Relaxed structures from a DFT study of the reaction O-Zr(C5H5)(NMe2)2* + NH3 → O-Zr(NH2)(NMe2)2* + CpH (co-reactant's ligand exchange; following O-H* + ZrCp(NMe2)3 → O-Zr(C5H5)(NMe2)2* + HNMe2; the grafted Zr is bonded to one O of the surface) on α-cristobalite SiO2(101) with 4.9 single silanols per nm²

They can include metastable forms, forms that only their symmetry keeps from distorting, and reference structures, such as a clean host or a free molecule. Many lattices were held, and may come from another functional. Learned potentials proposed many of the starting structures, and made any amorphous part.

A slab (9 C, 35 H, 3 N, 64 O, 32 Si and 1 Zr atoms), relaxed in r2SCAN+rVV10 with the first 40 atoms held:
144
Lattice="12.8567 0 0 -2.0524 12.6918 0 0 0 25" pbc="T T F"
H 7.08 2.814 6
H 3.353 5.987 6
H -0.375 9.16 6
H 8.755 12.333 6
H 1.73 0.184 6.474
H 10.859 3.357 6.474
H 7.132 6.53 6.474
H 3.405 9.703 6.474
O 5.86 1.102 7.332
O 2.133 4.275 7.332
O 11.262 7.448 7.332
O 7.535 10.621 7.332
Si 6.589 2.542 7.355
Si 2.862 5.715 7.355
Si -0.866 8.888 7.355
Si 8.264 12.061 7.355
Si 2.254 0.294 7.843
O 9.266 0.518 7.774
Si 11.383 3.467 7.843
O 5.539 3.691 7.774
Si 7.656 6.64 7.843
O 1.812 6.864 7.774
Si 3.929 9.813 7.843
O 10.942 10.037 7.774
O 0 2.816 7.898
O 9.129 5.989 7.898
O 5.402 9.162 7.898
O 1.675 12.335 7.898
Si 5.232 0.017 8.345
O 2.383 1.84 8.29
Si 1.505 3.19 8.345
O 11.512 5.013 8.29
Si 10.634 6.363 8.345
O 7.785 8.186 8.29
Si 6.907 9.536 8.345
O 4.058 11.358 8.29
O 7.806 2.577 8.414
O 4.078 5.75 8.414
O 0.351 8.923 8.414
O 9.48 12.096 8.414
Si 9.107 1.719 8.857
O 10.408 2.677 8.867
Si 5.378 4.89 8.851
O 6.679 5.85 8.866
Si 1.651 8.066 8.851
O 2.955 9.02 8.866
Si 10.782 11.238 8.855
O -0.775 12.196 8.865
O 5.227 0.684 9.811
O 1.52 3.846 9.814
O 10.655 7.003 9.826
O 6.91 10.189 9.824
O 5.191 4.291 10.339
O 1.457 7.491 10.35
O 8.938 1.148 10.364
O 10.602 10.654 10.352
O 0.056 2.193 11.241
O 9.179 5.358 11.245
O 1.732 11.716 11.229
Si 4.543 0.455 11.253
Si 0.844 3.611 11.254
Si 9.976 6.77 11.265
O 5.466 8.536 11.252
Si 6.251 9.954 11.275
O 3.536 1.664 11.602
O -0.176 4.826 11.57
O 8.965 7.987 11.591
O 5.228 11.154 11.635
Si 9.408 1.371 11.902
Si 5.654 4.516 11.874
Si 1.927 7.718 11.882
Si 11.086 10.877 11.885
O 7.125 3.912 12.149
O 3.396 7.097 12.14
O 10.876 0.775 12.193
O 5.785 6.093 12.2
O -0.302 10.272 12.154
O -1.665 12.448 12.239
O 5.744 0.497 12.341
O 9.507 2.939 12.272
O 2.056 9.28 12.26
Si 12.436 1.144 12.391
O 1.998 3.654 12.378
Si 8.667 4.313 12.382
O 11.129 6.791 12.403
Si 4.951 7.46 12.354
O 7.423 9.98 12.39
Si 1.251 10.685 12.399
Si -0.396 5.931 12.736
Si 8.745 9.111 12.74
Si 4.989 12.323 12.726
O 8.346 0.58 12.846
Si 3.306 2.777 12.774
O 4.597 3.764 12.834
O 0.87 6.939 12.837
O 10.021 10.1 12.835
O -0.132 1.81 13.85
O 8.891 5.001 13.846
O 5.165 8.086 13.843
O 1.573 11.361 13.812
H 0.798 1.793 14.137
O 2.933 2.108 14.183
H 9.799 4.962 14.18
O -0.729 5.192 14.151
H 6.075 8.2 14.155
O 8.387 8.391 14.159
O 4.561 11.687 14.179
H -0.33 4.327 14.304
H 8.735 7.503 14.307
H 3.623 9.127 14.629
H 6.423 1.477 14.727
H 3.622 1.602 14.754
H -0.538 11.236 14.849
H 5.202 11.354 14.833
H 5.567 2.909 15.301
H 2.169 8.81 15.312
N 3.008 9.376 15.403
C 5.863 1.884 15.568
Zr 2.433 11.637 15.613
N 4.691 1.069 15.883
C -0.633 11.173 15.932
H -1.074 10.198 16.19
H 3.498 9.081 16.256
H -1.343 11.946 16.261
H 6.542 1.957 16.431
H 6.653 10.08 16.565
N 0.661 11.353 16.583
H 5.473 12.493 16.616
H 3.727 2.74 16.764
C 3.995 1.701 17.008
C 5.701 10.319 17.026
C 5.06 11.566 16.999
H 3.076 1.164 17.248
C 3.844 11.453 17.747
C 4.923 9.44 17.818
H 4.629 1.734 17.907
H 5.159 8.404 18.029
C 0.473 11.303 18.025
H 3.299 12.307 18.14
C 3.799 10.134 18.276
H 0.085 10.322 18.337
H -0.261 12.057 18.347
H 1.401 11.484 18.565
H 3.018 9.733 18.91

A slab (9 C, 35 H, 3 N, 64 O, 32 Si and 1 Zr atoms), relaxed in r2SCAN+rVV10 with the first 40 atoms held:
144
Lattice="12.8567 0 0 -2.0524 12.6918 0 0 0 25" pbc="T T F"
H 7.08 2.814 6
H 3.353 5.987 6
H -0.375 9.16 6
H 8.755 12.333 6
H 1.73 0.184 6.474
H 10.859 3.357 6.474
H 7.132 6.53 6.474
H 3.405 9.703 6.474
O 5.86 1.102 7.332
O 2.133 4.275 7.332
O 11.262 7.448 7.332
O 7.535 10.621 7.332
Si 6.589 2.542 7.355
Si 2.862 5.715 7.355
Si -0.866 8.888 7.355
Si 8.264 12.061 7.355
Si 2.254 0.294 7.843
O 9.266 0.518 7.774
Si 11.383 3.467 7.843
O 5.539 3.691 7.774
Si 7.656 6.64 7.843
O 1.812 6.864 7.774
Si 3.929 9.813 7.843
O 10.942 10.037 7.774
O 0 2.816 7.898
O 9.129 5.989 7.898
O 5.402 9.162 7.898
O 1.675 12.335 7.898
Si 5.232 0.017 8.345
O 2.383 1.84 8.29
Si 1.505 3.19 8.345
O 11.512 5.013 8.29
Si 10.634 6.363 8.345
O 7.785 8.186 8.29
Si 6.907 9.536 8.345
O 4.058 11.358 8.29
O 7.806 2.577 8.414
O 4.078 5.75 8.414
O 0.351 8.923 8.414
O 9.48 12.096 8.414
Si 1.65 8.066 8.848
Si 10.776 11.241 8.842
Si 9.112 1.722 8.857
O 10.407 2.684 8.864
Si 5.372 4.888 8.87
O 6.681 5.843 8.866
O 2.956 9.017 8.869
O -0.771 12.185 8.869
O 5.235 0.622 9.845
O 1.521 3.899 9.778
O 10.678 7 9.827
O 6.958 10.154 9.833
O 1.433 7.496 10.348
O 10.518 10.668 10.331
O 8.988 1.165 10.372
O 5.164 4.345 10.383
O 0.165 2.181 11.205
Si 0.901 3.629 11.231
O 9.156 5.36 11.209
Si 4.605 0.454 11.33
Si 9.981 6.752 11.251
O 5.477 8.508 11.259
Si 6.281 9.919 11.271
O 1.748 11.734 11.378
O 3.627 1.686 11.646
O -0.181 4.799 11.556
O 8.984 7.98 11.571
O 5.285 11.147 11.577
Si 11.054 10.885 11.834
Si 9.457 1.406 11.91
Si 5.599 4.516 11.942
Si 1.902 7.717 11.876
O -0.348 10.212 12.005
O 3.369 7.1 12.125
O 10.946 0.87 12.222
O 7.098 3.938 12.151
O -1.658 12.433 12.244
O 9.498 2.978 12.288
O 2.088 3.757 12.291
O 5.736 6.094 12.329
O 2.015 9.269 12.295
O 5.821 0.429 12.41
Si 12.525 1.188 12.398
Si 8.636 4.336 12.363
O 11.115 6.746 12.413
Si 4.912 7.475 12.379
O 7.433 9.918 12.417
Si 1.166 10.651 12.424
Si -0.4 5.887 12.723
Si 8.773 9.075 12.742
Si 5.101 12.268 12.739
O 8.412 0.589 12.834
O 0.833 6.946 12.839
O 10.038 10.093 12.842
Si 3.267 2.755 12.852
O 4.595 3.735 12.929
O 0.054 1.868 13.816
O 8.867 5.078 13.81
O 5.06 8.207 13.842
O 1.221 11.173 13.934
H 1.058 1.944 13.991
O 2.704 2.067 14.149
H 4.846 10.539 14.099
H 9.769 4.996 14.153
O -0.685 5.158 14.155
H 8.669 7.353 14.154
H 5.948 8.2 14.223
O 8.564 8.316 14.172
H -1.242 9.419 14.236
O 4.969 11.495 14.169
H -0.317 4.268 14.263
H 0.034 8.412 14.277
N -0.508 9.062 14.849
H -1.069 12.039 14.814
H 5.3 0.134 15.071
H 3.048 0.869 15.217
H 2.97 8.599 15.297
H 10.266 11.376 15.419
H -0.982 8.505 15.555
H 5.018 1.771 15.7
C -1.69 11.931 15.724
C 4.893 0.702 15.906
Zr 0.788 10.823 15.872
H 0.064 0.263 15.984
N 3.459 0.392 16.068
C 2.592 9.088 16.186
H 3.883 10.892 16.322
C 3.081 10.294 16.733
H 5.443 0.448 16.816
N -0.962 11.27 16.799
H 0.949 7.74 16.857
C 1.523 8.645 17.004
H 3.156 2.219 17.085
C 2.925 1.155 17.207
H 1.844 1.033 17.264
C 2.31 10.599 17.886
H 10.189 10.614 17.853
C -1.744 11.193 18.006
H 3.364 0.801 18.144
C 1.357 9.571 18.057
H 10.808 12.195 18.348
H 2.439 11.46 18.526
H 0.624 9.505 18.849
H -1.173 10.723 18.808

A slab (9 C, 35 H, 3 N, 64 O, 32 Si and 1 Zr atoms), relaxed in r2SCAN+rVV10 with the first 40 atoms held:
144
Lattice="12.8567 0 0 -2.0524 12.6918 0 0 0 25" pbc="T T F"
H 7.08 2.814 6
H 3.353 5.987 6
H -0.375 9.16 6
H 8.755 12.333 6
H 1.73 0.184 6.474
H 10.859 3.357 6.474
H 7.132 6.53 6.474
H 3.405 9.703 6.474
O 5.86 1.102 7.332
O 2.133 4.275 7.332
O 11.262 7.448 7.332
O 7.535 10.621 7.332
Si 6.589 2.542 7.355
Si 2.862 5.715 7.355
Si -0.866 8.888 7.355
Si 8.264 12.061 7.355
Si 2.254 0.294 7.843
O 9.266 0.518 7.774
Si 11.383 3.467 7.843
O 5.539 3.691 7.774
Si 7.656 6.64 7.843
O 1.812 6.864 7.774
Si 3.929 9.813 7.843
O 10.942 10.037 7.774
O 0 2.816 7.898
O 9.129 5.989 7.898
O 5.402 9.162 7.898
O 1.675 12.335 7.898
Si 5.232 0.017 8.345
O 2.383 1.84 8.29
Si 1.505 3.19 8.345
O 11.512 5.013 8.29
Si 10.634 6.363 8.345
O 7.785 8.186 8.29
Si 6.907 9.536 8.345
O 4.058 11.358 8.29
O 7.806 2.577 8.414
O 4.078 5.75 8.414
O 0.351 8.923 8.414
O 9.48 12.096 8.414
Si 1.649 8.065 8.848
Si 10.777 11.242 8.842
Si 9.112 1.722 8.856
O 10.407 2.684 8.863
Si 5.372 4.888 8.871
O 6.68 5.843 8.864
O 2.956 9.017 8.868
O -0.771 12.186 8.868
O 5.233 0.62 9.846
O 1.523 3.904 9.775
O 10.679 7.002 9.826
O 6.968 10.151 9.832
O 1.428 7.497 10.347
O 10.523 10.669 10.332
O 8.982 1.166 10.37
O 5.166 4.348 10.384
O 0.172 2.175 11.191
Si 0.904 3.625 11.228
O 9.162 5.357 11.207
Si 4.611 0.447 11.334
Si 9.985 6.75 11.251
O 5.484 8.502 11.253
Si 6.288 9.913 11.267
O 1.755 11.726 11.383
O -0.182 4.791 11.557
O 8.989 7.979 11.574
O 5.29 11.143 11.559
O 3.633 1.677 11.657
Si 11.059 10.886 11.836
Si 9.457 1.403 11.906
Si 5.602 4.517 11.944
Si 1.903 7.712 11.874
O -0.344 10.213 12.01
O 7.101 3.939 12.148
O 3.372 7.096 12.107
O 10.95 0.868 12.203
O -1.653 12.434 12.246
O 9.497 2.974 12.29
O 2.091 3.749 12.287
O 5.737 6.094 12.336
O 2.014 9.261 12.3
O 5.832 0.419 12.408
Si 12.526 1.188 12.386
Si 8.639 4.335 12.362
O 11.123 6.744 12.411
Si 4.911 7.475 12.376
O 7.437 9.914 12.415
Si 1.17 10.646 12.433
Si -0.397 5.88 12.724
Si 8.777 9.074 12.744
Si 5.11 12.254 12.731
O 8.42 0.576 12.831
O 0.84 6.933 12.838
O 10.041 10.095 12.843
Si 3.27 2.751 12.856
O 4.597 3.734 12.929
O 0.046 1.881 13.802
O 8.87 5.082 13.808
O 5.048 8.216 13.835
O 1.228 11.168 13.944
H 1.047 1.953 13.986
H 4.879 10.503 14.064
O 2.704 2.07 14.156
H 9.768 4.995 14.159
O -0.685 5.15 14.154
H 8.677 7.355 14.162
H 5.92 8.175 14.247
O 8.575 8.318 14.176
H -1.26 9.448 14.248
O 4.984 11.46 14.15
H -0.327 4.257 14.262
H 0.013 8.437 14.288
H -1.008 12.163 14.821
N -0.526 9.089 14.861
H 5.282 0.075 14.99
H 3.072 0.892 15.225
H 10.288 11.523 15.347
H 2.58 8.305 15.47
H 5.1 1.72 15.632
H -1.003 8.534 15.565
C -1.664 12.037 15.704
C 4.938 0.656 15.842
Zr 0.77 10.853 15.885
H 0.111 0.367 15.997
N 3.501 0.402 16.063
H 3.866 10.574 16.109
C 2.352 8.948 16.311
H 5.52 0.373 16.723
C 3.041 10.133 16.652
N -0.994 11.312 16.776
H 3.265 2.241 17.078
C 3.032 1.18 17.221
H 1.954 1.066 17.335
H 0.613 7.937 17.281
C 1.311 8.763 17.26
H 10.074 10.651 17.673
C 2.423 10.68 17.805
C 11.014 11.163 17.93
H 3.517 0.83 18.137
C 1.366 9.825 18.187
H 2.719 11.587 18.313
H 10.737 12.142 18.353
H -1.342 10.587 18.709
H 0.71 9.969 19.032

A slab (9 C, 35 H, 3 N, 64 O, 32 Si and 1 Zr atoms), relaxed in r2SCAN+rVV10 with the first 40 atoms held:
144
Lattice="12.8567 0 0 -2.0524 12.6918 0 0 0 25" pbc="T T F"
H 7.08 2.814 6
H 3.353 5.987 6
H -0.375 9.16 6
H 8.755 12.333 6
H 1.73 0.184 6.474
H 10.859 3.357 6.474
H 7.132 6.53 6.474
H 3.405 9.703 6.474
O 5.86 1.102 7.332
O 2.133 4.275 7.332
O 11.262 7.448 7.332
O 7.535 10.621 7.332
Si 6.589 2.542 7.355
Si 2.862 5.715 7.355
Si -0.866 8.888 7.355
Si 8.264 12.061 7.355
Si 2.254 0.294 7.843
O 9.266 0.518 7.774
Si 11.383 3.467 7.843
O 5.539 3.691 7.774
Si 7.656 6.64 7.843
O 1.812 6.864 7.774
Si 3.929 9.813 7.843
O 10.942 10.037 7.774
O 0 2.816 7.898
O 9.129 5.989 7.898
O 5.402 9.162 7.898
O 1.675 12.335 7.898
Si 5.232 0.017 8.345
O 2.383 1.84 8.29
Si 1.505 3.19 8.345
O 11.512 5.013 8.29
Si 10.634 6.363 8.345
O 7.785 8.186 8.29
Si 6.907 9.536 8.345
O 4.058 11.358 8.29
O 7.806 2.577 8.414
O 4.078 5.75 8.414
O 0.351 8.923 8.414
O 9.48 12.096 8.414
Si 1.651 8.066 8.849
Si 10.78 11.24 8.846
Si 9.108 1.722 8.854
O 10.41 2.677 8.866
Si 5.373 4.892 8.857
O 6.682 5.841 8.867
O 2.955 9.02 8.867
O -0.773 12.193 8.866
O 1.515 3.874 9.802
O 10.68 6.987 9.828
O 6.975 10.147 9.836
O 5.227 0.615 9.851
O 1.452 7.483 10.342
O 10.569 10.659 10.336
O 8.928 1.17 10.362
O 5.137 4.34 10.36
O 0.155 2.149 11.209
O 5.491 8.464 11.21
Si 4.618 0.386 11.333
Si 0.891 3.592 11.256
O 9.199 5.351 11.265
Si 10.015 6.751 11.272
Si 6.295 9.873 11.267
O 1.746 11.684 11.364
O -0.169 4.754 11.641
O 9.018 7.98 11.583
O 5.289 11.097 11.573
O 3.632 1.606 11.708
Si 9.427 1.369 11.892
Si 5.66 4.502 11.885
Si 1.95 7.689 11.866
Si 11.081 10.861 11.855
O 7.133 3.863 12.015
O 10.911 0.77 12.099
O 3.417 7.048 12.082
O -0.328 10.179 12.065
O -1.629 12.424 12.24
Si 12.463 1.126 12.347
O 9.512 2.928 12.32
O 2.085 3.649 12.331
O 5.807 6.066 12.306
Si 4.954 7.437 12.347
O 2.079 9.243 12.271
O 5.824 0.372 12.418
Si 8.65 4.292 12.37
O 11.175 6.744 12.402
O 7.409 9.835 12.442
Si 1.2 10.596 12.438
Si 5.107 12.209 12.739
O 8.404 0.544 12.831
Si 3.349 2.761 12.814
Si -0.344 5.901 12.77
O 0.904 6.924 12.832
Si 8.791 9.059 12.778
O 10.022 10.117 12.829
O 4.651 3.732 12.888
O -0.198 1.816 13.807
O 5.102 8.171 13.807
O 8.826 4.916 13.86
O 1.319 11.143 13.937
H 8.624 5.851 13.997
H 0.717 2.019 14.068
H 4.893 10.473 14.093
O 2.85 2.17 14.226
H 5.974 8.122 14.22
O 8.643 8.301 14.198
O 4.959 11.436 14.163
O -0.478 5.287 14.268
H -1.239 8.5 14.267
H 11.838 4.495 14.364
H 9.536 8.227 14.682
H 3.288 1.515 14.857
H -0.668 12.616 14.886
N 11.164 8.176 15.118
H 10.706 11.681 15.058
H 11.515 7.237 15.29
H 2.963 8.723 15.344
H 5.761 0.409 15.362
C -1.356 12.183 15.628
H 5.352 2.096 15.713
H -1.366 8.785 15.862
Zr 1.285 11.345 15.929
C 5.259 1.062 16.08
H 0.247 0.334 16.172
N 3.855 0.684 16.231
C 2.714 9.293 16.231
H 4.344 10.818 16.314
N -0.66 11.262 16.52
C 3.451 10.39 16.746
H 0.842 8.324 16.948
H 5.804 1 17.035
H 3.256 2.568 16.988
H 10.383 10.314 17.035
C 1.597 9.09 17.074
C 3.209 1.502 17.252
H 2.157 1.228 17.358
C -1.56 10.71 17.505
C 2.792 10.855 17.91
H -1.083 9.902 18.064
C 1.647 10.056 18.111
H 3.695 1.382 18.234
H 10.973 11.476 18.227
H 3.104 11.689 18.524
H 0.935 10.168 18.916

A slab (9 C, 35 H, 3 N, 64 O, 32 Si and 1 Zr atoms), relaxed in r2SCAN+rVV10 with the first 40 atoms held:
144
Lattice="12.8567 0 0 -2.0524 12.6918 0 0 0 25" pbc="T T F"
H 7.08 2.814 6
H 3.353 5.987 6
H -0.375 9.16 6
H 8.755 12.333 6
H 1.73 0.184 6.474
H 10.859 3.357 6.474
H 7.132 6.53 6.474
H 3.405 9.703 6.474
O 5.86 1.102 7.332
O 2.133 4.275 7.332
O 11.262 7.448 7.332
O 7.535 10.621 7.332
Si 6.589 2.542 7.355
Si 2.862 5.715 7.355
Si -0.866 8.888 7.355
Si 8.264 12.061 7.355
Si 2.254 0.294 7.843
O 9.266 0.518 7.774
Si 11.383 3.467 7.843
O 5.539 3.691 7.774
Si 7.656 6.64 7.843
O 1.812 6.864 7.774
Si 3.929 9.813 7.843
O 10.942 10.037 7.774
O 0 2.816 7.898
O 9.129 5.989 7.898
O 5.402 9.162 7.898
O 1.675 12.335 7.898
Si 5.232 0.017 8.345
O 2.383 1.84 8.29
Si 1.505 3.19 8.345
O 11.512 5.013 8.29
Si 10.634 6.363 8.345
O 7.785 8.186 8.29
Si 6.907 9.536 8.345
O 4.058 11.358 8.29
O 7.806 2.577 8.414
O 4.078 5.75 8.414
O 0.351 8.923 8.414
O 9.48 12.096 8.414
Si 9.109 1.719 8.849
Si 10.78 11.242 8.844
O 10.407 2.679 8.865
Si 5.375 4.89 8.861
O 6.681 5.844 8.866
Si 1.65 8.065 8.853
O 2.954 9.019 8.867
O -0.772 12.193 8.866
O 1.543 3.885 9.792
O 10.633 6.999 9.831
O 6.962 10.158 9.828
O 5.219 0.612 9.855
O 8.944 1.122 10.339
O 10.562 10.677 10.336
O 5.173 4.328 10.366
O 1.449 7.491 10.352
O 0.134 2.163 11.155
Si 0.882 3.599 11.224
O 5.464 8.503 11.224
Si 4.614 0.393 11.341
O 9.167 5.393 11.302
Si 9.976 6.794 11.289
Si 6.271 9.911 11.258
O 1.755 11.682 11.385
O 5.266 11.142 11.546
O -0.181 4.765 11.574
O 9.014 8.035 11.647
O 3.618 1.611 11.707
Si 9.439 1.369 11.862
Si 5.658 4.52 11.905
Si 1.929 7.683 11.887
Si 11.076 10.898 11.851
O 10.922 0.78 12.118
O 7.126 3.89 12.12
O 3.404 7.071 12.112
O -0.344 10.196 12.058
O 9.535 2.943 12.194
O -1.602 12.464 12.224
Si 12.474 1.156 12.321
O 2.05 3.649 12.329
O 5.786 6.089 12.286
O 2.033 9.232 12.314
O 5.815 0.401 12.431
Si 8.664 4.292 12.389
O 11.171 6.778 12.39
Si 4.946 7.464 12.36
O 7.387 9.914 12.424
Si 1.179 10.603 12.453
Si -0.383 5.88 12.725
Si 5.107 12.239 12.73
O 8.402 0.579 12.816
Si 3.328 2.77 12.807
O 0.889 6.874 12.836
Si 8.762 9.15 12.809
O 10.003 10.199 12.833
O 4.619 3.752 12.885
O -0.13 1.894 13.759
O 5.127 8.183 13.822
O 8.83 4.863 13.896
O 1.275 11.163 13.949
H 0.808 1.978 14.018
H -1.29 8.38 14.146
H 4.982 10.493 14.092
O 2.812 2.179 14.215
H -0.469 4.227 14.23
H 9.727 5.059 14.195
O -0.704 5.162 14.156
H 5.998 8.088 14.233
O 4.981 11.459 14.152
O 8.565 8.513 14.273
H 9.439 8.342 14.73
H 3.241 1.526 14.865
H -0.734 12.622 14.888
N 11.184 8.269 15.082
H 10.633 11.698 15.059
H 5.683 0.397 15.321
H 11.552 7.392 15.441
H 2.882 8.74 15.353
H -1.283 9.027 15.637
C -1.426 12.195 15.63
H 5.311 2.091 15.679
Zr 1.217 11.366 15.937
C 5.206 1.06 16.048
H 0.183 0.348 16.176
N 3.797 0.708 16.221
C 2.644 9.316 16.239
H 4.279 10.835 16.289
N -0.733 11.27 16.52
C 3.389 10.414 16.737
H 5.765 0.987 16.994
H 3.244 2.597 16.996
H 0.771 8.366 16.983
H 10.319 10.299 17.027
C 1.534 9.125 17.095
C 3.185 1.53 17.257
H 2.129 1.272 17.381
C -1.634 10.711 17.502
C 2.744 10.893 17.902
H -1.151 9.91 18.064
C 1.597 10.101 18.122
H 3.686 1.399 18.229
H 10.886 11.476 18.218
H 3.064 11.732 18.505
H 0.89 10.226 18.93

A slab (9 C, 35 H, 3 N, 64 O, 32 Si and 1 Zr atoms), relaxed in r2SCAN+rVV10 with the first 40 atoms held:
144
Lattice="12.8567 0 0 -2.0524 12.6918 0 0 0 25" pbc="T T F"
H 7.08 2.814 6
H 3.353 5.987 6
H -0.375 9.16 6
H 8.755 12.333 6
H 1.73 0.184 6.474
H 10.859 3.357 6.474
H 7.132 6.53 6.474
H 3.405 9.703 6.474
O 5.86 1.102 7.332
O 2.133 4.275 7.332
O 11.262 7.448 7.332
O 7.535 10.621 7.332
Si 6.589 2.542 7.355
Si 2.862 5.715 7.355
Si -0.866 8.888 7.355
Si 8.264 12.061 7.355
Si 2.254 0.294 7.843
O 9.266 0.518 7.774
Si 11.383 3.467 7.843
O 5.539 3.691 7.774
Si 7.656 6.64 7.843
O 1.812 6.864 7.774
Si 3.929 9.813 7.843
O 10.942 10.037 7.774
O 0 2.816 7.898
O 9.129 5.989 7.898
O 5.402 9.162 7.898
O 1.675 12.335 7.898
Si 5.232 0.017 8.345
O 2.383 1.84 8.29
Si 1.505 3.19 8.345
O 11.512 5.013 8.29
Si 10.634 6.363 8.345
O 7.785 8.186 8.29
Si 6.907 9.536 8.345
O 4.058 11.358 8.29
O 7.806 2.577 8.414
O 4.078 5.75 8.414
O 0.351 8.923 8.414
O 9.48 12.096 8.414
Si 1.65 8.065 8.849
Si 10.776 11.242 8.842
Si 9.112 1.722 8.857
O 10.407 2.684 8.863
Si 5.372 4.888 8.871
O 6.68 5.843 8.864
O 2.956 9.017 8.868
O -0.771 12.185 8.869
O 5.231 0.617 9.847
O 1.523 3.904 9.775
O 10.678 7.001 9.827
O 6.963 10.151 9.833
O 1.432 7.5 10.35
O 10.519 10.669 10.332
O 8.983 1.166 10.372
O 5.165 4.349 10.385
O 0.169 2.178 11.193
Si 0.902 3.628 11.227
O 9.158 5.359 11.208
Si 4.608 0.452 11.336
Si 9.982 6.751 11.251
O 5.475 8.508 11.256
Si 6.282 9.917 11.268
O 1.752 11.732 11.397
O -0.183 4.795 11.552
O 8.985 7.98 11.573
O 5.288 11.15 11.563
O 3.632 1.685 11.653
Si 11.054 10.887 11.835
Si 9.456 1.405 11.909
Si 5.599 4.52 11.945
Si 1.901 7.716 11.879
O -0.35 10.213 12.007
O 3.37 7.1 12.121
O 10.948 0.871 12.21
O 7.098 3.941 12.151
O -1.657 12.436 12.244
O 9.496 2.977 12.289
O 2.087 3.754 12.288
O 5.736 6.098 12.333
O 2.008 9.264 12.308
O 5.829 0.429 12.411
Si 12.525 1.191 12.388
Si 8.636 4.337 12.364
O 11.118 6.745 12.412
Si 4.911 7.478 12.382
O 7.431 9.916 12.416
Si 1.162 10.648 12.439
Si -0.401 5.88 12.722
Si 8.772 9.075 12.743
Si 5.106 12.261 12.734
O 8.417 0.581 12.834
O 0.836 6.936 12.839
O 10.035 10.096 12.842
Si 3.267 2.756 12.855
O 4.594 3.739 12.932
O 0.049 1.882 13.804
O 8.87 5.08 13.81
O 5.06 8.216 13.842
H 1.052 1.956 13.985
O 1.206 11.163 13.953
O -0.688 5.146 14.15
H 4.894 10.508 14.064
O 2.701 2.069 14.152
H 9.77 4.991 14.157
H 8.674 7.354 14.156
H 5.938 8.175 14.241
O 8.567 8.317 14.173
H -1.262 9.399 14.227
O 4.971 11.468 14.153
H -0.326 4.253 14.253
H 0.033 8.416 14.257
N -0.521 9.049 14.837
H -1.052 12.187 14.826
H 5.242 0.042 15.024
H 3.031 0.872 15.231
H 10.246 11.501 15.294
H 2.458 8.225 15.544
H -0.986 8.473 15.533
H 5.05 1.693 15.646
C -1.722 12.016 15.689
C 4.887 0.632 15.866
Zr 0.729 10.83 15.885
H 0.03 0.327 16.02
N 3.447 0.38 16.072
H 3.815 10.476 16.092
C 2.258 8.903 16.366
C 2.986 10.076 16.659
N -1.061 11.256 16.741
H 5.459 0.36 16.756
H 3.196 2.216 17.091
C 2.963 1.154 17.227
H 1.884 1.038 17.327
C 1.224 8.778 17.333
H 0.5 7.975 17.39
H 9.998 10.506 17.542
C 2.396 10.678 17.799
C 10.921 11.016 17.859
H 3.437 0.801 18.148
C 1.32 9.868 18.221
H 2.723 11.591 18.276
H 10.614 11.959 18.339
H -1.445 10.396 18.611
H 0.676 10.064 19.066
